{"compound": "HfTa₂Ge₆ (001) surface", "space_group": "C222, #21", "system": "t_film = 20.5 Å", "method": "SevenNet-l3i5 (machine-learned potential)", "specific surface energy [J m-2]": 1.46}
{"compound": "Ga₅P₄As", "space_group": "Cm, #8", "system": "V_P⁰ center (site 4 of 4), 30-site supercell, all Δμ = 0 relative to the elemental phases", "method": "DFT (PBE)", "remark": "doubtful: it includes the strain energy of another functional's geometry", "formation enthalpy [eV]": 3.15}
{"compound": "Si₄CGe₃", "space_group": "Amm2, #38", "system": "S_C center, 1/4 substitution", "method": "DFT (PBEsol)", "cell parameter a [Å]": 3.793, "b lattice parameter [Å]": 7.511, "cell length c [Å]": 10.70, "average distance from the impurity site to the 4 nearest atoms [Å]": 2.670, "relative change in mean atomic volume [%]": 3.352}
{"compound": "Sn₂GeS₂Se₄", "system": "V_S⁰ center (next to 2 Ge and 1 Sn) in a sheet, 27-atom supercell", "method": "DFT (PBEsol)", "calculated largest energy gap near the Fermi level [eV]": 0.410, "calculated occupied-unoccupied gap [eV]": 0.410}
{"compound": "IrIn2", "space_group": "Fddd", "system": "(010) surface, 10.0 Å film", "method": "DFT-LDA", "remark": "doubtful: it includes the strain energy of another functional's geometry", "specific surface energy [J m-2]": 1.25}
{"compound": "Ni₂In₃", "space_group": "P3̄m1, #164", "method": "DFT (PBE)", "electronic density of states near the Fermi level (within about 0.4 eV) [states/eV per atom]": 0.343}
{"compound": "GaAl₂Sb₃ (112̄0) surface", "space_group": "P3m1, #156", "system": "t_film = 8.7 Å", "method": "DFT (PBE)", "remark": "doubtful: it includes the strain energy of another functional's geometry", "specific surface energy [J m-2]": 0.53}
{"compound": "Mo7W", "space_group": "Im-3m", "system": "neutral Mo-on-W antisite, 32-atom cell", "method": "DFT (PBEsol)", "electronic density of states near the Fermi level (within about 0.4 eV) [states/eV per atom]": 0.650}
{"compound": "Cd₃CoSe₃S", "space_group": "Amm2, #38", "method": "optB88-vdW", "maximum local spin moment [μ_B]": 2.444}
{"compound": "In2TeSe", "space_group": "Cm", "system": "sheet, 2 layers", "method": "DFT-LDA", "remark": "doubtful", "IP [eV]": 5.18}
{"compound": "TaMoSe₄", "space_group": "P6̄m2, #187", "system": "Bi_Se center (next to 3 Mo), 1/16 substitution", "method": "PBE+D3(BJ)", "remark": "doubtful", "electronic density of states near the Fermi level (within about 0.4 eV) [states/eV per atom]": 0.510}
{"compound": "CaMgH4", "space_group": "P21/m", "system": "(001) surface, 12.0 Å film", "method": "DFT (PBEsol)", "IP [eV]": 4.72}
{"compound": "Co₂BrCl₅", "space_group": "Amm2, #38", "method": "HSE06 hybrid DFT", "calculated energy band gap [eV]": 2.66}
{"compound": "CuSnO₂", "system": "Ag_Cu center in a sheet, doped with 25% silver", "method": "DFT (PBE)", "thickness t measured between outermost atomic centres [Å]": 2.336, "average distance from the impurity site to the 4 nearest atoms [Å]": 2.309, "areal strain based on area per atom [%]": 1.720}
{"compound": "SiWO₄ (100) surface", "space_group": "Cmmm, #65", "system": "t_film = 6.4 Å", "method": "r2SCAN meta-GGA", "specific surface energy [J m-2]": 1.21}
{"compound": "WVC2", "space_group": "Pmm2", "method": "DFT (PBE)", "ΔEf [eV per atom]": -0.13}